Calculated properties

Task: estimate the HSE06 result for a (110) slab of NaCl-type neptunium monotelluride (thickness t = 8.6 Å).
Answer: density of states within about 0.2 eV of the Fermi level 0.451 states/eV per atom, spin polarisation near the Fermi level 33.99 % and largest spin moment on one atom 3.983 μB

Task: estimate the HSE06 result for a (100) slab of RhRu5Ta6 (C2/m) (thickness t = 12.5 Å).
Answer: density of states within about 0.2 eV of the Fermi level 0.623 states/eV per atom